{"formula": "trigonal Gd₂Pd₆In", "sg": "P-3m1, No. 164", "xc": "hybrid DFT (HSE06)", "volume per atom [Å3/atom]": 19}
{"formula": "monoclinic MgBe₃Ge₄P₈", "sg": "C2, No. 5", "case": "-0.75% (001) biaxial strain", "xc": "DFT-PBEsol", "volume per atom [Å3/atom]": 18}